Crystal  Symmetry  System  Theory  Remark  Magnetization M [μ_B/atom]  experimental value
K14MnNiO9  P3  -  r2SCAN  -  0.3  -
tetragonal Al1 Co2 Ir1  P4/mmm, no. 123  -  PBEsol  doubtful  0.2  -
Mo2F5  C2/c  -  r2SCAN  not the ground state  1.0  -
NiFe  R-3m  -  AM05  -  1.6  Fe0.5Ni0.5 (alloy, Fm-3m): saturation moment per atom 1.56 μB (single crystal, 300 K, disordered, volume magnetization)
FeMnNi  Fmm2  +1% uniaxial strain along [100]  PBE  -  0.0  -
hexagonal Co1 Rh1  P$\bar{6}$m2, no. 187  (10$\bar{1}$0) plane strained biaxially by -1.2%  vdW-DF  -  1.3  -
monoclinic Mo2 Na1 Ni1 O8  P2/c, no. 13  -  r2SCAN  -  0.2  -
monoclinic Lu1 Mn4 O8 Sc1  C2/m, no. 12  -  r2SCAN  not the ground state  1.3  -